DFT results

* Ca3HfZr2N6 (C2/m): DFT-r2SCAN √⟨u_a²⟩ of Ca at 298 K 0.065 Å, root mean square displacement (RMSD) of Ca along the crystallographic b axis at 298 K 0.065 Å, square root of the c-axis mean-square displacement (MSD) of Ca at 298 K 0.064 Å, √⟨u_a²⟩ of Hf at 298 K 0.057 Å, root mean square displacement (RMSD) of Hf along the crystallographic b axis at 298 K 0.059 Å, square root of the c-axis mean-square displacement (MSD) of Hf at 298 K 0.058 Å
* SrCaZnSbP (Cmc21, #36): r²SCAN+rVV10 √⟨u_a²⟩ of Sr at 298 K 0.105 Å, root mean square displacement (RMSD) of Sr along the crystallographic b axis at 298 K 0.109 Å, square root of the c-axis mean-square displacement (MSD) of Sr at 298 K 0.095 Å, √⟨u_a²⟩ of Ca at 298 K 0.104 Å, root mean square displacement (RMSD) of Ca along the crystallographic b axis at 298 K 0.095 Å, square root of the c-axis mean-square displacement (MSD) of Ca at 298 K 0.148 Å
* CuGaS2 (Pmn21, #31): DFT-r2SCAN √⟨u_a²⟩ of S at 298 K 0.095 Å, root mean square displacement (RMSD) of S along the crystallographic b axis at 298 K 0.090 Å, square root of the c-axis mean-square displacement (MSD) of S at 298 K 0.092 Å
* MgAuF5 (P-1, #2): DFT-r2SCAN √⟨u_a²⟩ of Mg at 298 K 0.084 Å, root mean square displacement (RMSD) of Mg along the crystallographic b axis at 298 K 0.101 Å, square root of the c-axis mean-square displacement (MSD) of Mg at 298 K 0.102 Å, √⟨u_a²⟩ of Au at 298 K 0.097 Å, root mean square displacement (RMSD) of Au along the crystallographic b axis at 298 K 0.094 Å, square root of the c-axis mean-square displacement (MSD) of Au at 298 K 0.095 Å
* Eu3As2S8 (R-3c, #167): r²SCAN+rVV10 square root of the c-axis mean-square displacement (MSD) of Eu at 298 K 0.126 Å, Eu RMS displacement ⊥ c at 298 K 0.139 Å, square root of the c-axis mean-square displacement (MSD) of As at 298 K 0.118 Å, As RMS displacement ⊥ c at 298 K 0.128 Å, square root of the c-axis mean-square displacement (MSD) of S at 298 K 0.142 Å, S RMS displacement ⊥ c at 298 K 0.142 Å
* edgarbaileyite (Hg6Si2O7): DFT-r2SCAN √⟨u_a²⟩ of O at 298 K 0.093 Å, root mean square displacement (RMSD) of O along the crystallographic b axis at 298 K 0.143 Å, square root of the c-axis mean-square displacement (MSD) of O at 298 K 0.137 Å
* LaAsS (Pnma, #62): DFT-r2SCAN √⟨u_a²⟩ of S at 298 K 0.088 Å, root mean square displacement (RMSD) of S along the crystallographic b axis at 298 K 0.080 Å, square root of the c-axis mean-square displacement (MSD) of S at 298 K 0.082 Å
* Sr3B2Se6 (C2/c): r²SCAN+rVV10 √⟨u_a²⟩ of Se at 298 K 0.119 Å, root mean square displacement (RMSD) of Se along the crystallographic b axis at 298 K 0.101 Å, square root of the c-axis mean-square displacement (MSD) of Se at 298 K 0.109 Å
* Bi2Si3O9 (P63/m, #176): DFT-r2SCAN square root of the c-axis mean-square displacement (MSD) of Bi at 298 K 0.077 Å, Bi RMS displacement ⊥ c at 298 K 0.083 Å, square root of the c-axis mean-square displacement (MSD) of Si at 298 K 0.080 Å, Si RMS displacement ⊥ c at 298 K 0.067 Å, square root of the c-axis mean-square displacement (MSD) of O at 298 K 0.113 Å, O RMS displacement ⊥ c at 298 K 0.096 Å
* BaZnOSe (Cmcm, #63): DFT-r2SCAN √⟨u_a²⟩ of O at 298 K 0.135 Å, root mean square displacement (RMSD) of O along the crystallographic b axis at 298 K 0.120 Å, square root of the c-axis mean-square displacement (MSD) of O at 298 K 0.115 Å, √⟨u_a²⟩ of Se at 298 K 0.082 Å, root mean square displacement (RMSD) of Se along the crystallographic b axis at 298 K 0.093 Å, square root of the c-axis mean-square displacement (MSD) of Se at 298 K 0.108 Å
* CuSiAsS (R3m, #160): DFT-r2SCAN square root of the c-axis mean-square displacement (MSD) of S at 298 K 0.083 Å, S RMS displacement ⊥ c at 298 K 0.094 Å
* Li5GaS4 (P21/m, #11): DFT-r2SCAN √⟨u_a²⟩ of Li at 298 K 0.160 Å, root mean square displacement (RMSD) of Li along the crystallographic b axis at 298 K 0.165 Å, square root of the c-axis mean-square displacement (MSD) of Li at 298 K 0.164 Å, √⟨u_a²⟩ of Ga at 298 K 0.098 Å, root mean square displacement (RMSD) of Ga along the crystallographic b axis at 298 K 0.106 Å, square root of the c-axis mean-square displacement (MSD) of Ga at 298 K 0.109 Å
* NaNd(SO4)2 (P-1): DFT-r2SCAN √⟨u_a²⟩ of Na at 298 K 0.129 Å, root mean square displacement (RMSD) of Na along the crystallographic b axis at 298 K 0.130 Å, square root of the c-axis mean-square displacement (MSD) of Na at 298 K 0.181 Å, √⟨u_a²⟩ of Nd at 298 K 0.070 Å, root mean square displacement (RMSD) of Nd along the crystallographic b axis at 298 K 0.076 Å, square root of the c-axis mean-square displacement (MSD) of Nd at 298 K 0.083 Å
* SrTb2S4 (Pnma): DFT-r2SCAN √⟨u_a²⟩ of S at 298 K 0.099 Å, root mean square displacement (RMSD) of S along the crystallographic b axis at 298 K 0.086 Å, square root of the c-axis mean-square displacement (MSD) of S at 298 K 0.093 Å
* BaIBr (Pnma): r²SCAN+rVV10 √⟨u_a²⟩ of Br at 298 K 0.128 Å, root mean square displacement (RMSD) of Br along the crystallographic b axis at 298 K 0.127 Å, square root of the c-axis mean-square displacement (MSD) of Br at 298 K 0.122 Å
* scheelite-type ZrGeO4: DFT-r2SCAN square root of the c-axis mean-square displacement (MSD) of Zr at 298 K 0.053 Å, Zr RMS displacement ⊥ c at 298 K 0.055 Å, square root of the c-axis mean-square displacement (MSD) of Ge at 298 K 0.063 Å, Ge RMS displacement ⊥ c at 298 K 0.052 Å, square root of the c-axis mean-square displacement (MSD) of O at 298 K 0.070 Å, O RMS displacement ⊥ c at 298 K 0.070 Å
* In2HfO5 (Pnma): DFT-r2SCAN √⟨u_a²⟩ of O at 298 K 0.094 Å, root mean square displacement (RMSD) of O along the crystallographic b axis at 298 K 0.085 Å, square root of the c-axis mean-square displacement (MSD) of O at 298 K 0.088 Å
* Ce2SiO4Te (Pbcm): r²SCAN+U √⟨u_a²⟩ of O at 298 K 0.082 Å, root mean square displacement (RMSD) of O along the crystallographic b axis at 298 K 0.087 Å, square root of the c-axis mean-square displacement (MSD) of O at 298 K 0.083 Å, √⟨u_a²⟩ of Te at 298 K 0.077 Å, root mean square displacement (RMSD) of Te along the crystallographic b axis at 298 K 0.099 Å, square root of the c-axis mean-square displacement (MSD) of Te at 298 K 0.089 Å
* ZrSe2S (P21/m, #11): r²SCAN+rVV10 √⟨u_a²⟩ of Zr at 298 K 0.084 Å, root mean square displacement (RMSD) of Zr along the crystallographic b axis at 298 K 0.069 Å, square root of the c-axis mean-square displacement (MSD) of Zr at 298 K 0.089 Å, √⟨u_a²⟩ of Se at 298 K 0.095 Å, root mean square displacement (RMSD) of Se along the crystallographic b axis at 298 K 0.092 Å, square root of the c-axis mean-square displacement (MSD) of Se at 298 K 0.096 Å
* GdY7O12 (I212121, #24): DFT-r2SCAN √⟨u_a²⟩ of O at 298 K 0.075 Å, root mean square displacement (RMSD) of O along the crystallographic b axis at 298 K 0.075 Å, square root of the c-axis mean-square displacement (MSD) of O at 298 K 0.075 Å
* Ba3CrZr2O9 (C2/m, #12): r²SCAN+U √⟨u_a²⟩ of Zr at 298 K 0.055 Å, root mean square displacement (RMSD) of Zr along the crystallographic b axis at 298 K 0.056 Å, square root of the c-axis mean-square displacement (MSD) of Zr at 298 K 0.055 Å, √⟨u_a²⟩ of O at 298 K 0.081 Å, root mean square displacement (RMSD) of O along the crystallographic b axis at 298 K 0.083 Å, square root of the c-axis mean-square displacement (MSD) of O at 298 K 0.082 Å
* La3ZnO (Imma, #74): r²SCAN+rVV10 √⟨u_a²⟩ of La at 298 K 0.117 Å, root mean square displacement (RMSD) of La along the crystallographic b axis at 298 K 0.121 Å, square root of the c-axis mean-square displacement (MSD) of La at 298 K 0.125 Å, √⟨u_a²⟩ of Zn at 298 K 0.150 Å, root mean square displacement (RMSD) of Zn along the crystallographic b axis at 298 K 0.133 Å, square root of the c-axis mean-square displacement (MSD) of Zn at 298 K 0.139 Å
* Ag3Ga2AlSe6 (I-4, #82): DFT-r2SCAN square root of the c-axis mean-square displacement (MSD) of Ag at 298 K 0.187 Å, Ag RMS displacement ⊥ c at 298 K 0.178 Å, square root of the c-axis mean-square displacement (MSD) of Ga at 298 K 0.115 Å, Ga RMS displacement ⊥ c at 298 K 0.114 Å, square root of the c-axis mean-square displacement (MSD) of Al at 298 K 0.113 Å, Al RMS displacement ⊥ c at 298 K 0.112 Å
* CrTiWO6 (P42nm): r²SCAN+U square root of the c-axis mean-square displacement (MSD) of O at 298 K 0.064 Å, O RMS displacement ⊥ c at 298 K 0.071 Å